Computed values

hydroxylated (-111) surface of monoclinic HfO2 with 2.3 terminal and 2.3 bridging OH groups per nm², surface Hf atom (bonded to 6 O, and to F of the adsorbate; 1.5 Å below the adsorbate-free surface's top heavy atom; one of 2 alike) beside reacted F2 (split into 2 × F (on Hf)), at a coverage of 0.76/nm²; HSE06 ΔSCF on r2SCAN+rVV10 geometries (remark: its lab check passed, but had no case like this; other products may be lower; less sure for a transition metal in a compound); Hf 4f7/2 core-level shift with respect to the substrate line: 0.11 eV